Calculated properties

## Rh(Me-amd)(CO)2 adsorbed on Rh(111) precovered with 10.2 H per nm², 1.57 nm² cell, Me-amd: N,N'-dimethylacetamidinate
rev-vdW-DF2 results
remark: a ligand is bound by another atom than usual
nearest-neighbour distance from adsorbate Rh to surface Rh: 2.62 angstrom
shortest adsorbate-to-substrate N–Rh bond distance: 2.17 angstrom
shortest adsorbate-to-substrate C–Rh bond distance: 1.95 angstrom
largest Rh-N bond length inside the adsorbate: 2.08 angstrom
largest C-N bond length inside the adsorbate: 1.47 angstrom
largest Rh-C bond length inside the adsorbate: 2.53 angstrom